DFT results

[HSE06 (partly with r2SCAN force constants) + T-matrix and Boltzmann transport] 3C-silicon carbide (F-43m, No. 216), Y(Si) defect, charge state -1, free-carrier scattering neglected, defect concentration 1 × 10²⁰ cm⁻³ (remark: the same calculation in r2SCAN missed its lab check on dopants that give free carriers; the defect's scattering is probably a little low; may not be converged in the phonon mesh; from a small supercell, whose images affect the defect strongly): phonon thermal conductivity at 300 K with defect-induced force-constant changes but no mass difference = 249 W/mK